Simulation summary

At the r2SCAN+rVV10 level, Ba3 Li4 Sn8 in C2/m shows an E_form of -0.6 eV/atom.